hybrid DFT (HSE06) gives strontium selenogallate in I422 a calculated band gap E_g of 2.8 eV.
HLE17 gives Ag2CdGeS2Se2 in Fmm2 a calculated band gap E_g of 0.9 eV.
DFT (r2SCAN) predicts that Ti4InGeC2 in P-6m2 has an E_form of -0.9 eV/atom.
DFT-PBEsol gives RbNa2H3 in Immm (ε_[001] = +1.5%, uniaxial) a strain energy of 0.387 meV atom⁻¹ and a σ (uniaxial, tension positive) of 0.454 GPa.
DFT (r2SCAN) predicts that RuCo2Ni2 in R-3m ((0001) biaxial strain, ε = +0.8%) has a length of lattice vector a of 2.556 Å, a lattice parameter c of 30.53 Å, a crystallographic density D_x of 9.698 g/cc, an avg. NN distance r_NN of 2.484 Å, a shortest bond length from Ru to its first coordination sphere of 2.556 Å and a longest Ru–neighbour distance in the first coordination sphere of 2.576 Å.
DFT (r2SCAN) predicts that AgCuAl2O4 in P-6m2 has a calculated band gap E_g of 1.3 eV.
DFT-PBEsol predicts that ordered GaP0.25As0.75 in Pm has an E_form of -0.3 eV/atom.
HSEsol gives InZn in I41/amd a calculated band gap E_g of 0.0 eV.
hybrid DFT (HSE06) predicts that MnGa in Cmcm has a calculated band gap E_g of 0.0 eV.
rev-vdW-DF2 gives TiIr2Ga in Fm-3m a cell volume per atom of 14 Å^3/atom.
hybrid DFT (HSE06) gives ordered GaSb0.5P0.5 in P-4m2 a cell volume per atom of 24 Å^3/atom.
SCAN predicts that BaCu2HfSe4 in I222 (remark: doubtful: it includes the strain energy of another functional's geometry) has an E_form of -1.1 eV/atom.
DFT-PBEsol gives NbCu in P4/mmm a bulk elastic modulus of 182 GPa.
DFT-PBEsol predicts that FeRh3AlGa in I4/mmm has a FeRh3Al2–FeRh3Ga2 mixing energy (P4/mmm endmembers as reference) of -0.022 meV atom⁻¹, a Hill-averaged Poisson ratio of 0.317, a polycrystalline longitudinal sound velocity of 5.901 km/s, a transverse sound velocity v_t of the polycrystalline aggregate of 3.052 km/s and an elastic Debye temperature θ_D of 431.0 K.
DFT-PBEsol predicts that ZnInF6 in R-3 (+5.4% shear deformation between [0001] and [1-100]) (remark: without LO-TO splitting) has a top zone-centre optical mode of 537 cm^-1.
PBEsol+DMFT gives VPd2Al in Fm-3m (remark: not the ground state) a calculated band gap E_g of 0.0 eV.